Calculated properties

- Mg4Zn3O7 [R-3m], R-3m order with 14% unlike pairs: DFT-PBEsol total energy with respect to the R$\bar{3}$m configuration with 43% unlike-atom pairs 2.723 meV atom⁻¹